Computed values

* CH3OH on the (110) surface of molybdenum precovered with 1.8 CH2CHCHCH2 species per nm², slab cell with a surface area of 1.12 nm²: r2SCAN+rVV10//rev-vdW-DF2 (remark: the same calculation in rev-vdW-DF2 missed its lab check on clean surfaces; the layer has a lower arrangement that the search missed) ΔE_ads (negative for stable adsorption) -0.83 eV, coverage-induced change in adsorption energy from the clean surface (positive if weaker) 0.13 eV
* adsorbed N2H4 on chd-precovered (1.9 nm⁻²) Ru(0001), 1.59 nm² cell, chd: 1,3-cyclohexadiene: r2SCAN+rVV10//rev-vdW-DF2 (remark: the same calculation in rev-vdW-DF2 missed its lab check on clean surfaces) ΔE_ads (negative for stable adsorption) -1.24 eV
* CH3CH(CH3)OH adsorbed on the (111) face of iridium with an existing adlayer of 1.9 EtCp/nm², slab cell with a surface area of 1.61 nm²: rev-vdW-DF2 (remark: this method missed its lab check on clean surfaces) ΔE_ads (negative for stable adsorption) -0.71 eV